Li2SO (P63mc, hexagonal) was studied in DFT (PBE) (remark: doubtful: the cell and its end members may not have kept one structure), where its LiO–LiS mixing energy (P63/mmc endmembers as reference) equals 64.28 meV atom⁻¹.
Li4SO3 (P3m1) was studied in DFT (PBE) (remark: doubtful: the cell and its end members may not have kept one structure), where its LiO–LiS mixing energy (P63/mmc endmembers as reference) equals 85.49 meV atom⁻¹.